First-principles data

Crystal  Space group  Functional  Mean distance from the Mn site to its 4 nearest neighbours [Å]
monoclinic ScMnTiSi2  C2/m, monoclinic  r2SCAN  2.287
monoclinic K2Mn2STeSe  Cm, monoclinic  PBEsol  2.577
monoclinic Cd4Mn6TeS3Se6  Pm, monoclinic  PBEsol  2.519